Computed values

Q: What does B3LYP-D4/C-PCM with no outer waters give for [Cu(NH₃)₃(OH)]⁺(aq) (square planar, doublet)?
A: The highest harmonic wavenumber is 3812 cm-1.

Task: estimate the r2SCAN+rVV10//rev-vdW-DF2 result for solid Ga(C14H26N3)(Et)2 (C14H26N3 has SMILES CC(C)(C)NCc1ccc(CNC(C)(C)C)[n-]1) (molecular crystal, space group P21/c, 4 formula units per primitive cell, hypothetical packing copied from the Al analogue) (remark: the same calculation in rev-vdW-DF2 missed its lab check on differences between like compounds; the molecule's bonding changes as it leaves the crystal).
Answer: static sublimation energy (no vibrations) 157.7 kJ/mol and sublimation enthalpy at 298 K (estimated as the static energy minus 2RT) 152.7 kJ/mol

Task: estimate the scalar-relativistic r2SCAN result for the N–Cs pair (neutral atoms, isolated) (lowest electronic state found, spin-unrestricted).
Answer: net number of unpaired spins (1.2 Å apart) 0.00, net number of unpaired spins (1.3 Å apart) 0.00, net number of unpaired spins (1.4 Å apart) 0.00, net number of unpaired spins (1.5 Å apart) 0.00, net number of unpaired spins (1.6 Å apart) 0.00 and net number of unpaired spins (1.8 Å apart) 0.00

Task: estimate the RPBE on r2SCAN geometries result for the point defect Rh_Sc in intermetallic Al₃Sc (Pm3̄m) (rich limits set by the pure elements or spontaneous vacancies, ignoring other compounds) (remark: not checked against measurements).
Answer: solution energy (Al-rich, Rh from bulk Rh) -1.05 eV and solution energy (Sc-rich, Rh from bulk Rh) 0.70 eV

Q: What does rev-vdW-DF2//r2SCAN+rVV10 give for bis(ethylbenzene)molybdenum adsorbed on a full inhibitor layer of butylphosphonic acid (bound by BuPO3H2 + OH* → PC4H10O3* + H2O; 3.4 per nm²), less one molecule per cell, on amorphous SiO₂ film surface with an areal OH density of 4.1/nm² (1.45 nm² cell) (remark: not checked against measurements; a better pose may have been missed; one patch of a glass that a learned potential made; the slab has a lower form)?
A: The molecular adsorption energy (negative if bound) is -0.72 eV.

Task: estimate the r2SCAN-D4//ωB97X-D3(BJ) result for gaseous AsH2(OMe) (name: methoxyarsine) (remark: not checked against measurements).
Answer: vertical ionization energy 9.99 eV and adiabatic ionization energy 9.01 eV

Q: What does r2SCAN+rVV10//rev-vdW-DF2 give for the elementary step H₂O* → OH* + H* on O-covered Rh(111) with 11.9 preadsorbed O atoms per nm² (1.01 nm² cell) (remark: the same calculation in rev-vdW-DF2 missed its lab check on clean surfaces' barriers; the slab's lower magnetic state isn't used)?
A: The activation barrier from the adsorbed reactant is 1.58 eV, the reverse activation barrier from the separately adsorbed products is 0.27 eV, the energy of the transition state relative to the gas-phase reactant is 0.70 eV and the energy of the transition state less that on the clean surface, both relative to the gas is 0.37 eV.

Q: What does DFT-r2SCAN give for amorphous InGaZnO₄ containing an H_i defect (charge -1, as a hydroxyl whose O is bonded to Ga at 1.93 Å, In at 2.62 Å, with the next O 1.69 Å from H) (remark: a learned potential made the glass; this method's wavenumbers just missed their lab check)?
A: The harmonic O-H stretch wavenumber is 3181 cm-1, the O-H bond length is 0.992 Å and the Bader charge of H is 0.59 e.

Q: What does r2SCAN + transition-state theory give for an O vacancy occupied by two H in amorphous In-Zn oxide with In:Zn = 1:2 (mean over sites) (remark: a learned potential made the glass; not checked against measurements)?
A: The log10 of the lowest-barrier hop's rate per second (charge 0, H moves among the metals, at 100 °C) is 6.2, the log10 of the lowest-barrier hop's rate per second (charge 0, H moves among the metals, at 250 °C) is 8.3 and the log10 of the lowest-barrier hop's rate per second (charge 0, H moves among the metals, at 400 °C) is 9.4.

Q: What does r2SCAN+rVV10 give for a single Co adatom on the Cu_0.75Al_0.25 top layer of Cu(111) (remark: the added element's arrangement is assumed)?
A: The distance to the nearest Cu atom (at the easiest hop's saddle) is 2.28 Å, the height above the clean surface's outermost atom (at the easiest hop's saddle) is 1.72 Å, the Bader charge (at the easiest hop's saddle) is -0.12 e and the magnitude of its Hirshfeld spin moment (at the easiest hop's saddle) is 2.10 μB.

Q: What does ωB97M-V//r2SCAN+rVV10 give for the reaction Zr* + 4 F* + Si(CH3)3(OCH3)(g) → ZrF3(OCH3)(g) + SiF(CH3)3(g) at the added Zr atom (originally bonded to 6 F) on β-ZrF₄(100) plus one ZrF₄ formula unit (1.54 nm² cell) (remark: r2SCAN+rVV10 missed its lab check on which materials etch)?
A: The overall reaction energy per atom removed is 1.88 eV.

Q: What does HSE06 (partly with r2SCAN force constants) + T-matrix and Boltzmann transport give for the point defect Sb_Zr in monoclinic ZrO₂ (charge +1, no free-carrier scattering, 1e20 defects/cm³, 300 K, relaxation-time approximation) (remark: the same calculation in r2SCAN missed its lab check on dopants that give free carriers; the defect's scattering is probably a little low; the host's anharmonic force constants fit less well than usual)?
A: The phonon frequency (below which 50% of the heat is carried) is 2.9 THz and the phonon mean free path (below which 50% of the heat is carried) is 19 nm.

Task: estimate the LDA on r2SCAN+rVV10 geometries result for a freestanding Hf₀.₅Zr₀.₅O₂ membrane with (001) faces and 6 cation layers, derived from the polar oIII polymorph (Pca2_1) (polar axis c, Hf and Zr in alternate planes, with 2 NH3 taken up on each face per 26 Å² cell, faces named by its polarization as cut) (remark: not checked against measurements; the film left that phase as it relaxed, and what it became depends on the search).
Answer: excess energy per surface area (mean of both faces, relative to the crystal and free NH3 at 0 K) 0.088 J/m² and energy relative to the bulk monoclinic (P21/c) phase and free NH3 at 0 K 68.0 meV per cation

Task: estimate the r2SCAN-D4//ωB97X-D3(BJ) result for the gas-phase dissociation AlMe(OiPr) → Al(OiPr) + CH3 (remark: not checked against measurements).
Answer: bond dissociation energy at 0 K 1.48 eV

Task: estimate the ωB97M-V/SMD//B3LYP-D4 result for the first intermediate in the aqueous cleavage of the Si-O bond of SiH(OSiH3)2-OSiH3 (a cluster model of hydrogen silsesquioxane) by acid hydrolysis with H3O⁺ (3 further explicit waters, etchant at 1 mol/L, associative path; at this point: adduct).
Answer: Si-O Wiberg bond order (bond to the leaving group) 0.73, intrinsic atomic orbital charge on the central Si 1.64 e and intrinsic atomic orbital charge on the leaving O -1.01 e

Q: What does RPBE//r2SCAN+rVV10 give for the etch step (*Si)SiF3 + H(g) → *Si• + SiHF3(g) (H• breaking the last Si-Si back bond) on Si(111) with one H bonded to every outermost Si atom (1.15 nm² cell) (remark: r2SCAN+rVV10 missed its lab check on barriers; no saddle was found; semilocal DFT tends to lower or remove radicals' barriers)?
A: The overall barrier (largest rise from any state to a later one, desorption included) is 0.00 eV.